Crystal; Space group; Method; Mass density [g/cm^3]; Average nearest-neighbor distance [Å]; Unit cell dimension a [Å]; Lattice constant b [Å]; Unit cell dimension c [Å]; Mean bond length at the Rb site for 8-fold coordination [Å]
Rb2Se3Si; P-1; DFT-r2SCAN; 3.554; 2.652; 7.154; 7.758; 8.988; 3.687